Computed values

When an N vacancy near the Si₃N₄/GaN interface, polar faces of GaN (0.8 Å into the GaN from interface 2, the N face, (000-1), of GaN against Si3N4, at a site bonded to 3 Ga + 1 Si, Fermi level at the VBM of GaN, against N2 molecules) is calculated with HSE06 (remark: one site in one model; not converged with the cell's size; not checked against measurements), the formation energy, charge state -1 is 6.28 eV, the formation energy, charge state -2 is 9.43 eV and the formation energy, charge state -3 is 12.76 eV. We ran rev-vdW-DF2 on an ordered monolayer of the silanetriol C11H24O3Si (O-H* + R-Si(OH)3 → O-Si(OH)2R* + H2O, R = undec-10-enyl) on OH-terminated α-Al₂O₃(0001) with a bridging OH density of 15.3 nm⁻² (remark: this kind of calculation missed its lab check; the silanes aren't cross-linked) and found that its packing density with the lower energy per molecule (3.41 vs. 5.11) is 3.41 molecules/nm². We ran r2SCAN+rVV10//rev-vdW-DF2 on CH₃OH* dissociation into CH₃* + OH* on the silicon-terminated (210) surface of HfSi (b < c < a setting) (remark: the same calculation in rev-vdW-DF2 missed its lab check) and found that its forward activation barrier from the adsorbed reactant is 1.34 eV and its E_TS relative to the gas-phase reactant is 0.06 eV. We ran LAK on r2SCAN geometries on an O atom (bonded to 2 In, 1 Ga and 1 Zn at 1.90 to 2.47 Å) in amorphous phase of In-Ga-Zn-O with 2:3:1 cation stoichiometry (defect-free, quenched sample 8) (remark: such values missed their lab check; a learned potential made the glass) and found that its C_Q (e²qQ/h) of ¹⁷O is -2.93 MHz. We ran r2SCAN+rVV10 on a single Ni adatom on Au(111) under 1.5% of biaxial tension and found that its closest Au separation at the energetically most favourable adsorption site is 2.46 Å, its perpendicular height over the clean surface's highest atom, in the most favorable site is 1.65 Å, its net Bader charge at the lowest-energy adsorption site is 0.40 e, its size of the adatom's Hirshfeld spin moment at its lowest-energy binding site is 1.11 μ_B and its energy cost of moving from the fcc to the hcp hollow is 0.046 eV. When Mg on Cu's site in Cu2O (space group Pn-3m) (net spin 1 μB at charge 0 and 0 μB at charge -1, in a metastable form at charge -1) is calculated with HSE06 (remark: it has rearranged away from the named sites; one charge would lose its carrier to a band; such barriers missed their lab check, and real ones can be far lower), the ΔE_b for electron capture, q = 0 (classical, from potential energy curves along the configuration coordinate) is 0.09 eV and the Marcus-theory energy barrier to electron capture, initial charge 0 is 0.09 eV. When an In atom (bonded to 5 O; 3.64 Å from the defect) at an O vacancy holding one H (charge +1; as H on metal; the missing O was bonded to 3 In and 1 Zn; nearest metals In at 2.0 Å, In at 2.3 Å, Zn at 2.6 Å, In at 2.7 Å and In at 3.6 Å) in a-In-Zn-O (cation ratio In:Zn = 1:3) is calculated with LAK on r2SCAN geometries (remark: such values missed their lab check, which had only other elements; a learned potential made the glass), the ¹¹⁵In nuclear quadrupole coupling constant (C_Q) is 308 MHz. We ran DD-r2SCAN on a defect pair of Al at the Ga position and interstitial H (Al_Ga–Hᵢ) in wurtzite GaN (space group P6₃mc) (net spin 1 μB at charge 0 and 0 μB at charge -1) (remark: one charge is never the lowest (negative U); the pair isn't bound at some charges; such values missed their lab check) and found that its luminescence band width at 0 K for capture of a hole by the defect with charge -1 is 0.47 eV. We ran DD-RSH-CAM on Br at the Te position (Br_Te) in α-MoTe₂ (remark: this method missed its lab check on levels) and found that its zero-phonon line energy E_ZPL for capture of a hole by the defect with charge 0 is 0.71 eV, its Franck–Condon shift for hole capture at charge 0 is 0.17 eV, its average vibrational quantum for hole capture by a center of charge 0 is 21 meV, its lower bound on the Huang–Rhys factor S for hole capture in charge state 0 is 8.4, its classical energy barrier for hole capture by multiphonon emission at charge 0 is 0.42 eV and its luminescence peak if a centre of charge 0 captures a hole radiatively is 0.54 eV. We ran rev-vdW-DF2 on the band of the rock of CH3 bonded to Si (the 3rd highest in wavenumber of 3 such; one mode per cell) at the reacting site after the step SiMe3(NMe2) → SiMe3* + NMe2* on pristine Si(100) in the p(2×2) asymmetric-dimer structure (1.2 nm² cell) (remark: not checked against measurements; the product may have lower forms) and found that its IR intensity per cell from the dynamic dipole normal to the surface is 0.0 km/mol. We ran HSE06 on Rh at the Si position (Rh_Si) in hafnon (HfSiO₄) and found that its distance between Rh and its nearest neighbor O in the -4 charge state is 1.98 Å, its off-center displacement of Rh (charge state -4) is 0.84 Å, its distance between Rh and its nearest neighbor O in the -5 charge state is 1.98 Å and its off-center displacement of Rh (charge state -5) is 0.90 Å. We ran PBEsol on aluminum diffusion along the Σ=5 (001) twist boundary of face-centred cubic Ir (remark: the same calculation in r2SCAN missed its lab check) and found that its migration barrier of the Al_Ir–V_Ir complex in the [310] direction is 1.15 eV, its migration barrier of the Al_Ir–V_Ir complex in the [1̄30] direction is 1.17 eV, its E_m of the Al interstitial/interstitialcy along [310] is 1.29 eV and its E_m of the Al interstitial/interstitialcy along [1̄30] is 1.26 eV.